{"formula": "RbNaCdTe2", "sg": "I-4m2", "xc": "r2SCAN", "me* [m₀]": 0.19}
{"formula": "CuScSrTe3", "sg": "Cmcm, orthorhombic", "xc": "r2SCAN", "me* [m₀]": 0.62}
{"formula": "S6TeZn7", "sg": "Imm2, orthorhombic", "xc": "r2SCAN+D3(BJ)-ATM", "me* [m₀]": 0.18}
{"formula": "Cs3NaTe", "sg": "Pm-3m", "xc": "PBEsol", "me* [m₀]": 0.27}
{"formula": "GeS3Se3Sn2", "sg": "R3, rhombohedral", "xc": "HSE06+D3(BJ)", "me* [m₀]": 0.32}
{"formula": "AlAs5B2Ga2", "sg": "R3m, rhombohedral", "xc": "r2SCAN+rVV10+SOC", "me* [m₀]": 0.22}
{"formula": "Br5ClGaLuRb2", "sg": "P1, triclinic", "xc": "TM", "remark": "doubtful", "me* [m₀]": 0.66}
{"formula": "Cd3WN4", "sg": "I-42m", "xc": "PBEsol", "me* [m₀]": 0.69}
{"formula": "Cs2Rb2NaLi3S4", "sg": "Fmm2", "xc": "r2SCAN+D3(BJ)-ATM", "me* [m₀]": 0.34}
{"formula": "BaC8Sr3", "sg": "C2, monoclinic", "xc": "r2SCAN", "me* [m₀]": 0.54}
{"formula": "LiPtScSn", "sg": "F-43m, cubic", "xc": "vdW-DF", "me* [m₀]": 1.58}
{"formula": "Cu3GaO6Y2", "sg": "C2/m, monoclinic", "xc": "r2SCAN", "me* [m₀]": 0.73}
{"formula": "BaO6SrZr2", "sg": "Imm2, orthorhombic", "xc": "r2SCAN", "me* [m₀]": 0.67}
{"formula": "GeIrLiZr", "sg": "F-43m, cubic", "xc": "vdW-DF-cx", "me* [m₀]": 0.47}
{"formula": "GeSn4Te5", "sg": "I4, tetragonal", "xc": "r2SCAN", "me* [m₀]": 0.19}
{"formula": "CsLiMgO2", "sg": "C2/m, monoclinic", "xc": "r2SCAN+rVV10", "me* [m₀]": 0.70}
{"formula": "InKO2", "sg": "P63/mmc, hexagonal", "xc": "r2SCAN", "me* [m₀]": 0.33}
{"formula": "MgPb2SSe2", "sg": "P3m1, trigonal", "xc": "TASK", "me* [m₀]": 0.30}
{"formula": "SnPbGeTe3", "sg": "Cc", "xc": "PBEsol", "me* [m₀]": 0.16}
{"formula": "CsCu2Na4RbS4", "sg": "Cmmm, orthorhombic", "xc": "PBEsol", "me* [m₀]": 0.36}
{"formula": "Al2GaPSb2", "sg": "Imm2, orthorhombic", "xc": "PBEsol", "me* [m₀]": 0.18}
{"formula": "Na2TlPO4", "sg": "I-42m", "xc": "r2SCAN", "me* [m₀]": 0.67}
{"formula": "Ag3LiS2Se2Ti", "sg": "Cmm2, orthorhombic", "xc": "r2SCAN", "remark": "doubtful", "me* [m₀]": 1.78}
{"formula": "HfSe2Cl2", "sg": "P-1", "xc": "HLE17", "remark": "doubtful", "me* [m₀]": 2.86}
{"formula": "Al4AsP7Sr6", "sg": "P1, triclinic", "xc": "PBEsol", "me* [m₀]": 0.72}
{"formula": "SSc2Se2", "sg": "Immm, orthorhombic", "xc": "r2SCAN", "me* [m₀]": 0.46}
{"formula": "Al4SeS5", "sg": "P1", "xc": "r2SCAN+rVV10", "remark": "doubtful", "me* [m₀]": 0.51}
{"formula": "Pb5S2Se3", "sg": "Immm, orthorhombic", "xc": "r2SCAN", "remark": "doubtful", "me* [m₀]": 0.16}
{"formula": "Cl6MnNaSc", "sg": "P312, trigonal", "xc": "r2SCAN+rVV10", "remark": "doubtful", "me* [m₀]": 2.61}
{"formula": "O4PtSr2", "sg": "Imma, orthorhombic", "xc": "r2SCAN", "me* [m₀]": 1.35}
{"formula": "C7Hf5Ti2", "sg": "R3m, rhombohedral", "xc": "r2SCAN+SOC", "me* [m₀]": 0.50}
{"formula": "MgCdZnS3", "sg": "Cm", "xc": "r2SCAN+D3(BJ)", "me* [m₀]": 0.22}